Computed values

| formula | symmetry | functional | remark | net magnetic moment μ [Bohr magnetons per atom] |
|---|---|---|---|---|
| YHfN2 | Fd-3m | r2SCAN meta-GGA | - | 0.00 |
| Ta(AsO3)(TeO3) | P21 | r²SCAN+rVV10 | - | 0.00 |
| LaAl3Sn2O8 | Pn-3m | r2SCAN meta-GGA | - | 0.00 |
| LiAgCl2 | Fd-3m | r²SCAN+rVV10 | - | 0.00 |
| HgGa2SiSb4 | I-42m | r2SCAN meta-GGA | - | 0.00 |
| Ba8Hf3Zr5O24 | Pm-3m | r2SCAN meta-GGA | - | 0.00 |
| TiCl2 | P63/mmc | HSE06+D3 | - | 0.00 |
| LaCrO4 | P21/c | r²SCAN+U | the magnetic order is undecided | 0.17 |
| K4Ag2InAlAs4 | I222 | r²SCAN+rVV10 | - | 0.00 |
| Cr2BeSiB2 | Amm2 | r2SCAN meta-GGA | - | 0.00 |
| SbS2 | C2/m | r²SCAN+rVV10 | - | 0.00 |
| PtSe | P42/mbc | HSE06 hybrid DFT | - | 0.00 |